hexagonal La2O3 (P-3m1), Al on La's site next to interstitial H, charge +1, atom: O with 1 H at 0.98 Å and 5 La at 2.60 to 2.82 Å, 1.0 Å from the defect by r2SCAN ΔSCF (remark: such values missed their lab check) => O 1s core-level shift relative to the same site in the perfect crystal 2.64 eV, O 1s BE shift referenced to the mean over O sites in the pristine host 2.37 eV, initial-state term of ΔE$_B$(O 1s) (defective minus perfect crystal, same site) 1.56 eV, final-state contribution to the O 1s core-level shift relative to the same site in the perfect crystal 1.08 eV
amorphous In-Zn oxide (In:Zn = 2:1), O atom (of those within 4 Å) whose 1s level changes most at an O vacancy holding one H (charge +1) by r2SCAN ΔSCF (remark: not checked against measurements; a learned potential made the glass; without the cell's charged background, about 0.2 eV higher per unit of positive charge; some sites aren't minima in HSE06; some sites include a lasting rearrangement of the glass) => average O 1s binding energy shift of 24 sites with respect to the O average in the defect-free film 0.17 eV, lowest O 1s core-level shift among 24 sites, relative to the mean O 1s binding energy of the defect-free film -0.55 eV, O 1s core-level binding energy shift relative to the O average in the defect-free film (maximum over 24 sites) 0.71 eV, O 1s XPS binding-energy shift from the element's average in the defect-free film (mean over the 6 sites 3-fold coordinated by In) -0.04 eV, O 1s core-level binding energy shift relative to the O average in the defect-free film, averaged over the 6 sites bonded to 3 In and 1 Zn 0.35 eV, O 1s XPS binding-energy shift from the element's average in the defect-free film (mean over the 7 sites 4-fold coordinated by In) 0.34 eV
α-cristobalite SiO2(101) with 4.9 single silanols per nm², O atom (in C4FeO4; bonded to C; O-C 1.14 Å; one of 2 alike) of the adsorbed product of the step Fe(CO)5 → Fe(CO)4* + CO, coverage 0.61 per nm² by HSE06 ΔSCF on r2SCAN+rVV10 geometries (remark: not checked against measurements; the product may have lower forms; less sure, as electrons probably drifted into a level that the hole pulls down) => O 1s binding energy shift with respect to the mean O bonded to C in the free Fe(CO)$_5$ molecule (5 atoms) -0.80 eV
OH-terminated m-HfO$_2$(001) (7.6 bridging OH nm⁻²), O atom (bonded to H and C, and to Hf of the surface; donating an H bond to O) of intact adsorbed iPrOH, surface coverage 0.95 nm⁻² by r2SCAN ΔSCF on r2SCAN+rVV10 geometries (remark: not checked against measurements) => core-electron binding-energy shift of O 1s relative to O bonded to H and C in isopropanol vapour -0.16 eV, initial-state part of the O 1s shift (relative to O bonded to H and C in gaseous iPrOH) 1.74 eV, final-state (screening) part of the O 1s shift (relative to O bonded to H and C in gaseous iPrOH) -1.90 eV
Al$_2$O$_3$-covered Al$_{0.25}$Ga$_{0.75}$N(0001), O atom (bonded to 4 Al at 1.88 to 2.17 Å; 2.4 Å from the defect's centre; 3.2 Å into the amorphous Al2O3 from the interface at the N face (000-1) of Al0.25Ga0.75N) at an O vacancy (charge 0; 1.7 Å into the amorphous Al2O3 from the interface at the N face (000-1) of Al0.25Ga0.75N) in a stack by PBEsol ΔSCF on HSE06 geometries (remark: atoms' shifts narrowly missed their lab check; one small model of the interface; the glass has partly ordered; atoms move off their sites; a bond of the stack has broken) => O 1s core-level shift relative to the same atom in the defect-free structure 0.66 eV, contribution of initial-state effects to the oxygen 1s XPS shift compared with the same atom without the defect 0.85 eV, final-state relaxation contribution to the O 1s BE shift vs. the same atom with no defect -0.19 eV
Ga-Zn-O in the amorphous phase (Ga:Zn at. ratio 1:1), hydroxyl's O at an O vacancy holding two H (charge +2) by r2SCAN ΔSCF (remark: a learned potential made the glass; without the cell's charged background, about 0.2 eV higher per unit of positive charge; some sites include a lasting rearrangement of the glass) => average O 1s binding energy shift of 8 sites with respect to the O average in the defect-free film 1.54 eV, lowest O 1s core-level shift among 8 sites, relative to the mean O 1s binding energy of the defect-free film 1.24 eV, O 1s core-level binding energy shift relative to the O average in the defect-free film (maximum over 8 sites) 1.94 eV, O 1s XPS binding-energy shift from the element's average in the defect-free film (mean over the 3 sites 2-fold coordinated by Ga) 1.76 eV, O 1s XPS binding-energy shift from the element's average in the defect-free film (mean over the 3 sites 3-fold coordinated by Zn) 1.41 eV
orthorhombic Hf0.5Zr0.5O2 between TiN(111) electrodes with 5.6 more O per nm², O atom (bonded to 2 Ti at 2.22 to 2.26 Å, 2 Hf at 2.26 Å and 1 La at 2.44 Å; bonded to the added La; 1.6 Å into the orthorhombic Hf0.5Zr0.5O2 from the electrode's outer plane that the polarization points towards) at La on Ti's site (0.3 Å outside the electrode's outer plane that the polarization points towards) in a stack by LAK ΔSCF on r2SCAN geometries (remark: atoms' shifts narrowly missed their lab check; one small model of the interface; the oxide has a head-to-head domain wall; the shift's zero is unsure by a few tenths of an eV) => ΔE$_B$(O 1s) relative to the mean defect-free o-Hf$_{0.5}$Zr$_{0.5}$O$_2$ line at 3–5.5 Å from the metal -0.73 eV
OH-terminated m-ZrO$_2$($\bar{1}$11) (4.5 bridging OH nm⁻²), O atom (bonded to C, and to Zr of the surface) of intact adsorbed RuCpEt(CO)2, surface coverage 0.75 nm⁻² by HSE06 ΔSCF on r2SCAN+rVV10 geometries (remark: not checked against measurements) => core-level O 1s binding-energy shift (relative to O bonded to C in gaseous RuCpEt(CO)2) -0.29 eV
TaN(001)/a-SiO$_2$/TaN(001) (+4.0 O/nm²), added O atom (bonded to 4 Ta at 2.04 to 2.10 Å; 3.3 Å into the electrode from the electrode's outer plane) at interstitial O (3.3 Å into the electrode from the electrode's outer plane) in a stack by r2SCAN ΔSCF (remark: atoms' shifts narrowly missed their lab check; one small model of the interface; includes a wider rearrangement of the stack; the shift's zero is unsure by a few tenths of an eV; includes this model's interface dipole) => ΔBE(O 1s) vs. the defect-free a-SiO$_2$ average at 3–5.5 Å from the metal -1.31 eV
amorphous Al$_2$O$_3$/amorphous InGaZnO$_4$ heterostructure, O atom (bonded to 3 Al at 1.77 to 2.00 Å; 2.2 Å from the defect's centre; 5.4 Å into the amorphous Al2O3 from the other interface) at an O vacancy (charge +2; 5.1 Å into the amorphous Al2O3 from the interface) in a stack by PBEsol ΔSCF on HSE06 geometries (remark: atoms' shifts narrowly missed their lab check; one small model of the interface; includes a wider rearrangement of the stack) => ΔE$_B$(O 1s) referenced to the average line position inside the a-Al$_2$O$_3$ layer without the defect 1.01 eV, O 1s initial-state shift with respect to the average binding energy in the interior of the amorphous Al$_2$O$_3$ without the defect 1.11 eV, O 1s binding energy shift arising from final-state effects, relative to the average line inside the amorphous Al$_2$O$_3$ in the absence of the defect -0.10 eV
SiO$_2$ film on the Si(001) substrate, O atom (bonded to 2 Si at 1.64 Å with an angle of 154°; 3.8 Å from the defect's centre; 0.3 Å into the Si from the interface) at a Si dangling bond (backed by three Si, a model of the Pb1 centre) with added S (charge -1; at the interface) in a stack by PBEsol ΔSCF on HSE06 geometries (remark: atoms' shifts narrowly missed their lab check; one small model of the interface) => O 1s core-level shift relative to the same atom in the defect-free structure -0.46 eV, contribution of initial-state effects to the oxygen 1s XPS shift compared with the same atom without the defect -0.46 eV, final-state relaxation contribution to the O 1s BE shift vs. the same atom with no defect 0.00 eV
pristine (1$\bar{1}$02) facet of α-phase Al$_2$O$_3$, O atom (bonded to H and C, and to Al of the surface; donating an H bond to O) of intact adsorbed MeOH, surface coverage 0.82 nm⁻² by HSE06 ΔSCF on r2SCAN+rVV10 geometries (remark: not checked against measurements) => chemical shift ΔE$_b$ of the O 1s binding energy relative to O bound to H and C in gaseous methyl alcohol -0.43 eV
Ga-Zn-O in the amorphous phase (Ga:Zn at. ratio 2:1), O atom (neighbours Ga at 1.84 Å (which has 3 O), Zn at 1.86 Å (3 O), Zn at 1.93 Å (4 O); 2.34 Å from the defect) at an O vacancy (charge 0; the missing O was bonded to 2 Ga and 1 Zn; nearest metals Ga at 1.5 Å, Ga at 1.6 Å, Zn at 2.4 Å, Zn at 3.1 Å and Ga at 3.2 Å) by HSE06 ΔSCF on r2SCAN geometries (remark: not checked against measurements; a learned potential made the glass) => XPS chemical shift ΔE$_b$ of the O 1s level relative to its mean in the defect-free film -0.56 eV
amorphous In-Ga-Zn oxide (In:Ga:Zn = 5:1:3), O atom (of a hydroxyl; neighbours In at 2.20 Å (which has 5 O), In at 2.21 Å (6 O), Zn at 2.38 Å (5 O); H at 0.965 Å; 0.97 Å from the defect) at interstitial H (charge -1; as a hydroxyl; nearest metals Zn at 2.6 Å, Zn at 2.6 Å, In at 2.6 Å, In at 2.6 Å and Ga at 2.7 Å) by HSE06 ΔSCF on r2SCAN geometries (remark: a learned potential made the glass; metals trap two of the electrons, and in HSE06 such forms are almost never as stable as charge +1; includes a lasting rearrangement of the glass; without the cell's charged background, about 0.2 eV higher per unit of positive charge) => XPS chemical shift ΔE$_b$ of the O 1s level relative to its mean in the defect-free film 1.24 eV
Al2O3 on cation-terminated In0.5Ga0.5As(001), O atom (bonded to 3 Al at 1.76 to 1.84 Å; 3.4 Å from the defect's centre; 2.3 Å into the amorphous Al2O3 from the interface) at a Ga dangling bond (backed by two As and one O) with added F (charge 0; 0.1 Å into the In0.5Ga0.5As from the interface) in a stack by r2SCAN ΔSCF on HSE06 geometries (remark: atoms' shifts narrowly missed their lab check; one small model of the interface; the alloy is an ordered stand-in) => ΔE$_B$(O 1s) referenced to the average line position inside the a-Al$_2$O$_3$ layer without the defect -0.29 eV
amorphous In-Ga-Zn oxide (In:Ga:Zn = 3:1:1), O atom (neighbours Zn at 1.90 Å (which has 4 O), In at 2.15 Å (5 O), Zn at 2.17 Å (4 O), In at 2.20 Å (5 O); 2.13 Å from the defect) at an O vacancy holding one H (charge +1; as H on metal; the missing O was bonded to 2 In and 2 Zn; nearest metals Zn at 1.5 Å, In at 2.2 Å, In at 2.3 Å, Zn at 2.3 Å and Zn at 3.4 Å) by r2SCAN ΔSCF (remark: not checked against measurements; a learned potential made the glass; without the cell's charged background, about 0.2 eV higher per unit of positive charge) => XPS chemical shift ΔE$_b$ of the O 1s level relative to its mean in the defect-free film -0.65 eV